Calculated properties

HSE06 on r2SCAN geometries gives an O atom (bonded to 2 In and 2 Zn; 3.36 Å from the defect) at an O vacancy holding one H (charge -1; as H on metal; the missing O was bonded to 1 In and 2 Zn; nearest metals In at 1.7 Å, Zn at 1.8 Å, Zn at 1.9 Å, Zn at 2.5 Å and Zn at 3.2 Å) in InGaZnO₄ (amorphous, low density, 5.24 g/cm³) (remark: such values missed their lab check; a learned potential made the glass; metals trap two of the electrons, and in HSE06 such forms are almost never as stable as charge +1) a ¹⁷O NMR quadrupolar coupling parameter C_Q of 1.98 MHz.
r2SCAN with semicore states gives an O atom (bonded to 2 In, 1 Ga and 1 Zn at 1.97 to 2.18 Å) in In-Ga-Zn oxide (amorphous, 2:1:2 metal atomic ratio) (quenched structure 3, no defects) (remark: such values missed their lab check; a learned potential made the glass; the sign means little, as η is near 1) a ¹⁷O NMR quadrupolar coupling parameter C_Q of 2.06 MHz.
HSE06 on r2SCAN geometries gives an O atom (bonded to 3 In and 1 Ga; 3.87 Å from the defect) at interstitial H (charge -1; as a hydroxyl; nearest metals In at 2.5 Å, In at 2.7 Å, In at 2.7 Å, In at 2.7 Å and In at 2.8 Å) in a-In-Ga-O (cation ratio In:Ga = 3:1) (remark: such values missed their lab check; a learned potential made the glass; it may ionize in a larger cell; metals trap two of the electrons, and in HSE06 such forms are almost never as stable as charge +1) a ¹⁷O NMR quadrupolar coupling parameter C_Q of -1.71 MHz.
r2SCAN gives an O atom (bonded to 1 In, 1 Ga and 1 Zn; 3.71 Å from the defect) at interstitial H (charge +1; as a hydroxyl; nearest metals Ga at 2.5 Å, In at 2.6 Å, Zn at 2.7 Å, Ga at 2.9 Å and Ga at 3.3 Å) in amorphous In-Ga-Zn oxide (In:Ga:Zn = 1:3:2) (remark: such values missed their lab check; a learned potential made the glass) a ¹⁷O NMR quadrupolar coupling parameter C_Q of 4.51 MHz and an asymmetry η_Q of the quadrupole coupling tensor of 0.83.
LAK on r2SCAN geometries gives an O atom (bonded to 1 In and 2 Ga; 3.47 Å from the defect) at interstitial H (charge -1; as H on metal; nearest metals In at 1.8 Å, Ga at 1.9 Å, Ga at 3.2 Å, In at 3.3 Å and Ga at 3.7 Å) in a-In-Ga-O (cation ratio In:Ga = 1:2) (remark: such values missed their lab check; a learned potential made the glass; usually not the lowest form at this charge) a ¹⁷O NMR quadrupolar coupling parameter C_Q of 6.11 MHz.
r2SCAN with semicore states gives an O atom (bonded to 2 In and 2 Zn at 1.98 to 2.18 Å) in In-Ga-Zn oxide (amorphous, 5:1:6 metal atomic ratio) (quenched structure 3, no defects) (remark: such values missed their lab check; a learned potential made the glass) a ¹⁷O NMR quadrupolar coupling parameter C_Q of 4.19 MHz.
HSE06 on r2SCAN geometries gives an O atom (bonded to 3 In and 1 Zn; 3.54 Å from the defect) at interstitial H (charge +1; as a hydroxyl; nearest metals In at 2.5 Å, In at 2.7 Å, Ga at 2.7 Å, In at 2.8 Å and In at 2.9 Å) in In-Ga-Zn oxide (amorphous, 10:1:1 metal atomic ratio) (remark: such values missed their lab check; a learned potential made the glass; includes a lasting rearrangement of the glass) a ¹⁷O NMR quadrupolar coupling parameter C_Q of -2.28 MHz.
HSE06 on r2SCAN geometries predicts that an O atom (bonded to 1 In and 3 Zn; 3.01 Å from the defect) at interstitial H (charge -1; as H on metal; nearest metals Zn at 1.5 Å, In at 2.2 Å, Zn at 2.5 Å, In at 2.6 Å and Zn at 2.8 Å) in a-In-Zn-O (cation ratio In:Zn = 1:2) (remark: such values missed their lab check; a learned potential made the glass; usually not the lowest form at this charge; includes a lasting rearrangement of the glass) has a ¹⁷O NMR quadrupolar coupling parameter C_Q of 4.49 MHz.
r2SCAN with semicore states gives an O atom (bonded to 2 In and 1 Ga at 1.90 to 2.06 Å) in a-In-Ga-O (cation ratio In:Ga = 1:1) (quenched structure 2, no defects) (remark: such values missed their lab check; a learned potential made the glass) a ¹⁷O NMR quadrupolar coupling parameter C_Q of 5.77 MHz.
LAK on r2SCAN geometries gives an O atom (bonded to 1 Ga and 3 Zn; 3.90 Å from the defect) at an O vacancy (charge +2; the missing O was bonded to 1 In and 2 Ga; nearest metals In at 1.8 Å, Ga at 2.1 Å, Ga at 2.9 Å, Zn at 3.2 Å and Ga at 3.3 Å) in In-Ga-Zn oxide (amorphous, 1:2:1 metal atomic ratio) (remark: such values missed their lab check; a learned potential made the glass) a ¹⁷O NMR quadrupolar coupling parameter C_Q of -3.88 MHz.
HSE06 on r2SCAN geometries predicts that an O atom (bonded to 1 Ga and 2 Zn at 1.82 to 1.96 Å) in In-Ga-Zn oxide (amorphous, 4:2:3 metal atomic ratio) (quenched structure 4, no defects) (remark: such values missed their lab check; a learned potential made the glass) has a ¹⁷O NMR quadrupolar coupling parameter C_Q of 5.97 MHz.
r2SCAN predicts that an O atom (neighbours Ga at 1.92 Å (which has 5 O), In at 2.02 Å (5 O), In at 2.03 Å (6 O); 3.75 Å from the defect) at an O vacancy (charge 0; the missing O was bonded to 2 In, 1 Ga and 1 Zn; nearest metals Zn at 1.4 Å, In at 2.3 Å, In at 2.4 Å, Ga at 2.4 Å and Zn at 3.5 Å) in In-Ga-Zn oxide (amorphous, 2:1:1 metal atomic ratio) (remark: such values missed their lab check; a learned potential made the glass; it may ionize in a larger cell) has a ¹⁷O NMR quadrupolar coupling parameter C_Q of 4.74 MHz and an asymmetry η_Q of the quadrupole coupling tensor of 0.53.
r2SCAN gives an O atom (of a hydroxyl; neighbours Zn at 1.99 Å (which has 4 O), Zn at 2.01 Å (4 O), Zn at 2.02 Å (4 O); H at 0.995 Å; 1.0 Å from the defect) at interstitial H (charge +1; as a hydroxyl; nearest metals Zn at 2.5 Å, Zn at 2.5 Å, Zn at 2.5 Å, Zn at 2.6 Å and Zn at 2.7 Å) in a-In-Zn-O (cation ratio In:Zn = 1:3) (remark: such values missed their lab check; a learned potential made the glass) a ¹⁷O NMR quadrupolar coupling parameter C_Q of -4.24 MHz and an asymmetry η_Q of the quadrupole coupling tensor of 0.62.
r2SCAN predicts that an O atom (bonded to 3 Ga; 3.69 Å from the defect) at interstitial H (charge -1; as H on metal; nearest metals Ga at 1.5 Å, Ga at 2.8 Å, Ga at 3.1 Å, Ga at 3.3 Å and In at 3.4 Å) in amorphous In-Ga oxide (In:Ga = 1:5) (remark: such values missed their lab check; a learned potential made the glass; usually not the lowest form at this charge) has a ¹⁷O NMR quadrupolar coupling parameter C_Q of 5.59 MHz and an asymmetry η_Q of the quadrupole coupling tensor of 0.25.
HSE06 on r2SCAN geometries gives an O atom (bonded to 3 Ga at 1.81 to 1.90 Å) in a-Ga-Zn-O (cation ratio Ga:Zn = 5:1) (quenched structure 1, no defects) (remark: such values missed their lab check; a learned potential made the glass) a ¹⁷O NMR quadrupolar coupling parameter C_Q of 5.74 MHz.
LAK on r2SCAN geometries predicts that an O atom (bonded to 1 In, 1 Ga and 2 Zn; 2.63 Å from the defect) at an O vacancy holding one H (charge +1; as H on metal; the missing O was bonded to 1 Ga and 3 Zn; nearest metals Ga at 1.7 Å, Zn at 2.1 Å, Zn at 2.4 Å, Zn at 2.8 Å and Zn at 3.3 Å) in In-Ga-Zn oxide (amorphous, 1:3:6 metal atomic ratio) (remark: such values missed their lab check; a learned potential made the glass) has a ¹⁷O NMR quadrupolar coupling parameter C_Q of -2.46 MHz.